- gas-phase dissociative ionization e⁻ + SbH2(NMe2) → SbH(NMe2)⁺ + H + 2 e⁻: B2GP-PLYP-D3(BJ)//ωB97X-D3(BJ) (remark: not checked against measurements) thermochemical threshold energy at 0 K 9.19 eV
- gas-phase dissociative electron attachment e⁻ + Ir(acac)(CO)2 → Ir(CO)2⁻ + acac, acac: acetylacetonato: PBE0-D3(BJ)//ωB97X-D3(BJ) (remark: not checked against measurements) thermochemical threshold energy at 0 K 2.48 eV